DFT results

H on O's site in wurtzite BeO [P63mc] was studied in r²SCAN, where its shortest H–Be separation, defect charge -1 equals 1.36 Å and its off-centre displacement of the H atom at charge -1 equals 1.69 Å.